{"formula": "Mg2RuGa (10-10) surface", "sg": "P63/mmc", "case": "d_slab = 11.2 Å", "xc": "PET-OMAD-S (machine-learned potential)", "γ_surf [J/m2]": 1.54}
{"formula": "Pb4Ge2TeSe5", "sg": "C2/m", "xc": "r²SCAN", "remark": "doubtful", "hole effective mass (harmonic mean over directions) [m_0]": 0.104}